Q: What does rev-vdW-DF2 give for Ta(CH3O)3(NH) adsorbed on N-terminated ε-TaN(10-11)?
A: The d(Ta–N) in the adsorbate is 2.21 Å.